DFT results

When an O atom (bonded to 2 In and 2 Zn at 1.94 to 2.25 Å) in a-InGaZnO (In:Ga:Zn = 2:1:2) (quenched sample no. 2, free of defects) is calculated with r2SCAN with semicore states (remark: such values missed their lab check; a learned potential made the glass), the quadrupole coupling C_Q of ¹⁷O is 1.89 MHz.